formula, symmetry, method, remark, result
matteuccite (NaHSO4·H2O), -, r²SCAN, signs depend on the cell's orientation, piezoelectric stress coefficient e31 0.13 C/m²; piezoelectric stress coefficient e32 0.14 C/m²; piezoelectric stress coefficient e33 0.19 C/m²; piezoelectric stress coefficient e35 -0.17 C/m²
NaMgCl3, R-3, r²SCAN, -, root-mean-square displacement of Na along one axis at 0 K 0.074 Å; root-mean-square displacement of Mg along one axis at 0 K 0.061 Å; root-mean-square displacement of Cl along one axis at 0 K 0.061 Å
Lu2S3O12, "R-3c, #167", r²SCAN, -, minimum sulfur–oxygen bond distance d_min 1.47 Å; minimum lutetium–oxygen bond distance d_min 2.18 Å
SnBaSi3O9, "P-6c2, #188", r²SCAN, -, specific heat (300 K) 0.477 J g⁻¹ K⁻¹